DFT results

With PET-OMat-S (machine-learned potential), we obtain for AlAu₂Hf [#194] a volume of 18.5 Å^3/atom.
Calculations on H₆INa [#166] with r²SCAN yield a hole effective mass m_h* harmonically averaged over directions of 0.543 m0.
Calculations on B6NP5 [Pmm2] with GFN1-xTB (tight binding) yield a lowest Γ-point phonon frequency excluding acoustic modes (imaginary reported as negative) of 170.2 cm-1.
With GGA-PBEsol, we obtain for AgSbTe [#12] (remark: without LO-TO splitting) a top zone-centre optical mode of 184 cm-1.
With r²SCAN, we obtain for CdPb3Sn2S6 [Pm] (at 1.5 GPa) (remark: without LO-TO splitting) a top zone-centre optical mode of 256 cm-1.
Calculations on In2Hf2O7 [C2/m] with SCAN (remark: doubtful: it includes the strain energy of another functional's geometry) yield a formation enthalpy of -2.81 eV/atom.
Calculations on Sr2Pt3Cu [R-3m] with r²SCAN yield an a of 5.598 angstrom, a lattice constant c of 12.90 angstrom, a calculated density of 11.72 g/cm³, an average distance from each atom to its closest neighbor of 2.838 angstrom and an average distance d_avg from Sr to the 16 nearest atoms of 3.254 angstrom.
With rev-vdW-DF2, we obtain for Ge5S2Se3 [I4/mmm] a lowest Γ-point phonon frequency excluding acoustic modes (imaginary reported as negative) of -118.6 cm-1.
Calculations on double perovskite Ba₂CdO₆W [#225] with r²SCAN yield a total (electronic + ionic) dielectric constant of 31.8.
With r²SCAN, we obtain for CdSe₂Sn₂Te [#156] (-1.5% equibiaxial strain in (0001)) (remark: without LO-TO splitting) a top zone-centre optical mode of 153 cm-1.
Calculations on CrCu₃Se₂Te₂ [#35] with HSE yield a calculated VBM–CBM gap of 0.00 eV.
With DFT-LDA, we obtain for LiNaS₂ [#187] (remark: doubtful: this method may have relaxed the cell to another structure than the given one) a lowest Γ-point phonon frequency excluding acoustic modes (imaginary reported as negative) of -89.96 cm-1.